First-principles data

DFT (PBEsol) predicts that a film, in (100) orientation, of Ti2Hf (parent-cubic {111} orientation, thickness of about 7 Å, with replacement of the outermost titanium by tantalum) has a work function Φ of 4.56 eV.
revPBE predicts that the (0001) facet of Zr3N2 in #167 (film thickness 10.4 Å) has an average DOS within approximately ±0.2 eV of the Fermi level of 0.739 states/eV per atom.